Crystal & Case & Theory & Remark & Initial-state O 1s core-level binding energy shift relative to the O average in the defect-free film [eV] & Change in the atom's initial-state O 1s binding energy on introducing the defect [eV] \\
\hline
amorphous InGaO_x (In/Ga = 1/5) & O atom (bonded to 3 Ga; 3.39 Å from the defect) at interstitial H (charge -1; as a hydroxyl; nearest metals Ga at 2.2 Å, Ga at 2.4 Å, In at 2.7 Å, In at 3.0 Å and Ga at 3.2 Å) & r2SCAN & not checked against measurements; a learned potential made the glass; metals trap two of the electrons, and in HSE06 such forms are almost never as stable as charge +1; includes a lasting rearrangement of the glass; without the cell's charged background, about 0.2 eV higher per unit of positive charge; with the core hole its sign may differ & -0.47 & -0.48 \\
amorphous GaZnO_x (Ga/Zn = 1/1) & O atom (bonded to 2 Ga and 1 Zn; 2.97 Å from the defect) at an O vacancy (charge +2; the missing O was bonded to 1 Ga and 2 Zn; nearest metals Ga at 2.3 Å, Zn at 2.4 Å, Zn at 2.9 Å, Ga at 2.9 Å and Ga at 3.1 Å) & r2SCAN & not checked against measurements; a learned potential made the glass; without the cell's charged background, about 0.2 eV higher per unit of positive charge; with the core hole its sign may differ & 0.50 & 0.31 \\
amorphous In-Ga-Zn oxide (In:Ga:Zn = 2:1:1) & O atom (bonded to 3 In; 2.63 Å from the defect) at an O vacancy holding one H (charge -1; as H on metal; the missing O was bonded to 1 In, 1 Ga and 1 Zn; nearest metals Ga at 1.5 Å, In at 1.8 Å, Zn at 2.1 Å, In at 3.6 Å and In at 3.6 Å) & r2SCAN & not checked against measurements; a learned potential made the glass; it may ionize in a larger cell; metals trap two of the electrons, and in HSE06 such forms are almost never as stable as charge +1; without the cell's charged background, about 0.2 eV higher per unit of positive charge; with the core hole its sign may differ & -0.44 & -0.24 \\
amorphous multicomponent oxide with In, Ga and Zn cations in a mole ratio of 1:3:6 & O atom (of a hydroxyl; neighbours Zn at 1.98 Å (which has 4 O), Zn at 2.05 Å (4 O), Zn at 2.08 Å (4 O); H at 0.997 Å; 1.0 Å from the defect) at interstitial H (charge +1; as a hydroxyl; nearest metals Zn at 2.4 Å, Zn at 2.4 Å, Zn at 2.5 Å, Ga at 2.6 Å and Zn at 2.6 Å) & r2SCAN & not checked against measurements; a learned potential made the glass; without the cell's charged background, about 0.2 eV higher per unit of positive charge; with the core hole its sign may differ & 0.68 & 0.55 \\
amorphous GaZnO_x (Ga/Zn = 5/1) & O atom (bonded to 3 Ga; 3.51 Å from the defect) at interstitial H (charge -1; as H on metal; nearest metals Zn at 1.6 Å, Ga at 1.7 Å, Ga at 3.0 Å, Ga at 3.1 Å and Ga at 3.6 Å) & r2SCAN & not checked against measurements; a learned potential made the glass; usually not the lowest form at this charge; without the cell's charged background, about 0.2 eV higher per unit of positive charge; with the core hole its sign may differ & 0.58 & -0.65 \\
amorphous multicomponent oxide with In, Ga and Zn cations in a mole ratio of 1:4:1 & O atom (bonded to 3 In; 3.31 Å from the defect) at an O vacancy holding one H (charge -1; as H on metal; the missing O was bonded to 3 Ga; nearest metals Ga at 1.5 Å, Ga at 2.1 Å, Ga at 2.4 Å, Ga at 3.7 Å and Ga at 3.8 Å) & r2SCAN & not checked against measurements; a learned potential made the glass; metals trap two of the electrons, and in HSE06 such forms are almost never as stable as charge +1; without the cell's charged background, about 0.2 eV higher per unit of positive charge; with the core hole its sign may differ & -0.73 & 0.06 \\
amorphous GaZnO_x (Ga/Zn = 1/2) & O atom (bonded to 4 Zn; 3.83 Å from the defect) at an O vacancy holding one H (charge -1; as H on metal; the missing O was bonded to 3 Ga; nearest metals Ga at 1.5 Å, Ga at 1.9 Å, Ga at 2.0 Å, Zn at 2.5 Å and Zn at 3.4 Å) & r2SCAN & not checked against measurements; a learned potential made the glass; it may ionize in a larger cell; metals trap two of the electrons, and in HSE06 such forms are almost never as stable as charge +1; without the cell's charged background, about 0.2 eV higher per unit of positive charge; with the core hole its sign may differ & -0.11 & -0.15 \\
amorphous InGaO_x (In/Ga = 1/1) & O atom (bonded to 2 In; 3.64 Å from the defect) at an O vacancy with one H 2.5 Å away (charge -1; as H on metal; the missing O was bonded to 3 In; the metals nearest to the vacant site are In at 1.6 Å, In at 1.9 Å, In at 2.2 Å, Ga at 3.2 Å and In at 3.5 Å) & r2SCAN & not checked against measurements; a learned potential made the glass; metals trap two of the electrons, and in HSE06 such forms are almost never as stable as charge +1; without the cell's charged background, about 0.2 eV higher per unit of positive charge; with the core hole its sign may differ & -1.01 & 0.09 \\